Calculated properties

Compound, Symmetry, System, Method, Remark, Result
Hf5BN4, I4/m, -, PBEsol, -, volume 12 Å³ per atom
Rb2K2SeS, Pmn21, -, r2SCAN, -, static dielectric constant 8
Ag8CuNi, Cmmm, -, r2SCAN-L, doubtful: it includes the strain energy of another functional's geometry, formation energy 0.1 eV per atom
Li3Tl2Br5, C2/m, -, DD-r2SCANH+SOC, -, calculated smallest direct gap 5.030 eV
BaCuAgSnS3Se, P1, -, PBEsol, -, mean electron effective mass 0.31 electron masses
TaZn2Al, P4/mmm, -, OFR2, -, calculated band gap 0.0 eV
ZnTlAlSeTe3, P1, -, SevenNet-l3i5 (machine-learned potential), -, lowest optical phonon at the zone centre (negative if imaginary) 48.74 cm⁻¹
Cd4Hg2STe5, P3m1, -2% (0001) biaxial strain, r2SCAN, -, volume 33 Å³ per atom
Sn4SiGe3, Pmm2, shear strain of +4.5% between the [001] and [100] directions, PET-MAD-S 1.6 (machine-learned potential), without LO-TO splitting, highest zone-center phonon frequency 346 cm⁻¹
GeIrF6, R-3, -, PBEsol, -, lowest optical phonon at the zone centre (negative if imaginary) 112.6 cm⁻¹
Hf3SSe4Te, P3m1, +0.5% uniaxial strain along [11-20], r2SCAN+D3(BJ), without LO-TO splitting, highest zone-center phonon frequency 297 cm⁻¹
MgGe2S2Se, I4/mmm, -, PBEsol, -, volume 19 Å³ per atom
TiW2NbC2, Pm, -, MACE-MPA-0 (machine-learned potential), -, shear modulus (Hill average) 98.60 GPa; Young's modulus (Hill average) 264.4 GPa; Poisson's ratio (Hill average) 0.341; longitudinal speed of sound in a polycrystal 5.967 km/s; transverse speed of sound in a polycrystal 2.933 km/s; elastic Debye temperature 418.6 K
LuZr3N4, Pm-3m, -, r2SCAN, -, bulk modulus 245 GPa
FrAgCu2Se2, C2/m, -, HSE06, -, calculated band gap 2.7 eV
Cd3Hg3Se2Te4, Cm, under uniaxial strain of +2.4% in the [010] direction, Stillinger-Weber (force field), without LO-TO splitting, highest zone-center phonon frequency 233 cm⁻¹
MgAu2Al, P4/mmm, -, HISS+SOC, -, density of states within about 0.2 eV of the Fermi level 0.219 states/eV per atom; mean Fermi velocity 12.65 10⁵ m/s
CaScCu2Pb2, P-3m1, -, HSE06, without LO-TO splitting, highest zone-center phonon frequency 212 cm⁻¹
Ba2RuCuN, P4/mmm, -, HSEsol, -, calculated band gap 0.0 eV
HfTiSe4, P2/m, -, LDA, -, volume 21 Å³ per atom
Ti3Mg2, R-3m, -, EAM (force field), without LO-TO splitting, highest zone-center phonon frequency 319 cm⁻¹
SnPbSi2Te6, P312, -, r2SCAN, -, density of states within about 0.2 eV of the Fermi level 0.269 states/eV per atom
SnCdZnO3, P-3m1, -, r2SCAN, without LO-TO splitting, highest zone-center phonon frequency 462 cm⁻¹
ZnCdSn3O8, Cm, +0.5% uniaxial strain along [010], r2SCAN, -, lattice constant a 10.25 Å; lattice constant b 6.265 Å; lattice constant c 5.403 Å; density 6.476 g/cm³; mean distance to the nearest neighbour 2.049 Å; shortest distance from Sn to its first shell of neighbours 2.015 Å